Calculated properties

crystal	system	theory	remark	result
N + Ni system (two neutral atoms in free space)	pair energy minus the sum of the isolated-atom energies, lowest state found	scalar-relativistic PBE0	not checked against measurements	interaction energy at a separation of 0.4 Å 787.0 eV; interaction energy at a separation of 0.45 Å 556.3 eV; interaction energy at a separation of 0.5 Å 389.9 eV; interaction energy at a separation of 0.6 Å 197.5 eV; interaction energy at a separation of 0.7 Å 105.3 eV; interaction energy at a separation of 0.8 Å 58.64 eV
intermediate of the gas-phase reaction Hf(CH3O)3Cp + HOSiH2OSiH2OH → Hf(OSiH2OSiH2OH)(CH3O)2Cp + CH3OH	singlet, whose only reacting bonds are the old Hf-O and the old H-O and the new Hf-O and the new H-O, off the path; path: direct proton transfer from the second OH; second reactant: a molecular model of a pair of neighbouring silanols; surface modeled: silica	r2SCAN-D4//ωB97X-D3(BJ)	not checked against measurements	enthalpy relative to the separated reactants at 298 K -96.5 kJ mol⁻¹
gaseous SbHF2	name: difluorohydridoantimony	CCSD(T)//ωB97X-D3(BJ)	not checked against measurements	IP_vert 10.89 eV; adiabatic ionization energy (rearranged cation) 9.31 eV; electron affinity E(optimized neutral) − E(optimized anion) 1.01 eV; vertical detachment energy of the anion 2.81 eV
gaseous ZnEt2(thf)	name: diethyl(tetrahydrofuran)zinc	r2SCAN-D4//ωB97X-D3(BJ)	not checked against measurements	IP_vert 7.63 eV; adiabatic ionisation potential (AIP) 6.85 eV